First-principles data

crystal, symmetry, case, method, remark, result, experiment
manganese metagermanate, No. 63, -, PBEsol+DMFT, not the ground state, largest lasting magnetic moment of any d shell in the paramagnetic regime 4.852 μ_B; maximum instantaneous local moment of a d shell 4.867 μ_B, -
MgLa2NbO6, R-3, "(11-20) surface, 8.6 Å film", DFT-r2SCAN, -, surface energy per unit area 1.0 J/m2, -
Ca3SbBr3, No. 221, "neutral vacant Br site (VBr), 28 atoms per supercell", DFT-PBEsol, -, total spin moment per cell 1 μ_B; largest local spin magnetic moment μ_spin 0.049 μ_B, -
MgCdZn2Se4, No. 8, "(010) surface, t_film = 8.2 Å", DFT-PBEsol, -, ionization potential 5.9 eV, -
LaBrI2, No. 11, "(001) surface, t_film = 22.5 Å", DFT-HSE06, -, calculated band-gap energy 3.6 eV, -
LiNbO3-type zinc metatitanate, No. 161, "Re substituting for Zn (ReZn), substituted fraction x = 1/8", DFT-r2SCAN, -, unit cell dimension a 5.083 angstrom; cell parameter along the c axis 13.86 angstrom; average distance from the dopant site to its 6 nearest neighbors 2.082 angstrom; relative change in volume per atom 0.398 %, -
ScCoGe, No. 189, "(10-10) surface, t_film = 22.0 Å", HSE12s, -, work function 3.5 eV, -
CaCuPtGe2, No. 119, "(100) surface, t_film = 6.3 Å", HSE12+SOC, -, calculated band-gap energy 0.0 eV, -
PdPb2, -, "(100)-oriented slab, approx. thickness 14 Å, Sn instead of the outermost Pb", DFT-HSE06, -, work function 4.3 eV, -
InGa6P3Sb4, No. 8, "neutral vacant P site (VP) (site 1 of 3), supercell size: 42 atoms, reference: pure elements", PET-OMAD-S (machine-learned potential), -, ΔEf 2.6 eV, -
In2ZrCl6, No. 12, "(001) surface, t_film = 11.5 Å", DFT-r2SCAN, -, ionization potential 6.9 eV, -
Li2CrO2F, No. 164, -, HSE12, not the ground state, calculated width of the largest electronic gap close to EF 5.287 eV; calculated E_gap (HOMO-LUMO) 5.287 eV; largest local spin magnetic moment μ_spin 2.616 μ_B, -
Mg2GeO4, Pbam, "(010) surface, 18.0 Å film", DFT (LDA), -, ionization potential 6.7 eV, -
antifluorite magnesium silicide, -, -, vdW-DF, -, calculated width of the largest electronic gap close to EF 0.490 eV; calculated E_gap (HOMO-LUMO) 0.490 eV, "band gap 0.78 eV (antifluorite, indirect, extrapolated to 0 K, electrical measurements)"
MoMnIr2, No. 123, "neutral vacant Mo site (VMo), 32 atoms per supercell", BEEF-vdW, doubtful, mean density of states in a window of roughly ±0.4 eV centred on EF 0.741 states/eV per atom; spin polarisation of the electronic states near the Fermi level -16.97 %; total spin moment per cell 12.39 μ_B; largest local spin magnetic moment μ_spin 2.333 μ_B, -
Sr3CaFe4O12, No. 123, -, DFT-r2SCAN, -, unit cell dimension a 5.390 angstrom; cell parameter along the c axis 7.607 angstrom, -
In3Ga2P5, No. 44, "(010) surface, t_film = 10.1 Å", DFT-HSE06, -, calculated Eg (direct) 1.880 eV, -
BaScAs, No. 129, "Pb substituting for As (PbAs), substituted fraction x = 1/8", DFT-r2SCAN, -, unit cell dimension a 4.408 angstrom; cell parameter along the c axis 10.68 angstrom; average distance from the dopant site to its 4 nearest neighbors 2.993 angstrom; relative change in volume per atom 2.103 %, -
CoNi3Au2Cu2N2, Fmmm, -, SevenNet-0 (machine-learned potential), -, bulk modulus B 151 GPa, -
Hf6CuZn5, No. 12, "neutral vacant Hf site (VHf) (next to 1 Cu and 7 Zn), 24 atoms per supercell", HSE03, -, mean density of states in a window of roughly ±0.4 eV centred on EF 0.677 states/eV per atom, -
Sr2Ag4Te3S, No. 38, -, DFT-r2SCAN, -, conduction-band effective mass 0.15 m₀, -
Mg7CdRh4, C2/m, close pair, PET-OMAD-S (machine-learned potential), -, pair interaction energy E_int (negative values indicate attraction) 0.019 eV, -
BaWO4, P21/m, "(001) surface, 7.3 Å film", SOGGA, doubtful: the result may owe much to the strain of another method's geometry, conduction band minimum below the vacuum level 3.2 eV, -
Hf2In4Ga, P4/mbm, -, DFT-r2SCAN, -, mean density of states in a window of roughly ±0.4 eV centred on EF 0.449 states/eV per atom, -
Sc2RhGa8, Cmmm, "Hf substituting for Sc, 1 in 6", DFT (LDA), doubtful: it includes the strain energy of another functional's geometry, ΔE_sub 0.7 eV, -
Gd2Bi2S3O3, No. 8, -, DFT-r2SCAN, -, net spin moment 1.4 μB/atom, -
La3PSe2, P-3m1, "neutral Se vacancy, 24-atom cell, from the pure elements", revTPSS, doubtful: it includes the strain energy of another functional's geometry, ΔEf 4.8 eV, -
KInTe2, I4/mcm, "neutral K vacancy, 32-atom cell, from the pure elements", DFT-PBEsol, -, ΔEf 2.8 eV, -
Cs2SeF4Cl2, No. 87, "(101) surface, t_film = 17.4 Å", DFT (LDA), -, ionization potential 6.3 eV, -
Sc4CdZnO8, No. 216, "neutral Cd on the Sc site (CdSc), supercell size: 28 atoms, reference: pure elements", DFT-PBEsol, -, ΔEf 8.0 eV, -
iron(III) fluoride, No. 141, "Zn substituting for Fe (ZnFe), substituted fraction x = 1/8", r2SCAN+rVV10, -, ΔE_sub 2.3 eV, -
coesite (silica), -, "Li substituting for Si (LiSi) (site 1 of 2), substituted fraction x = 1/8", optPBE-vdW, -, ΔE_sub 9.3 eV, -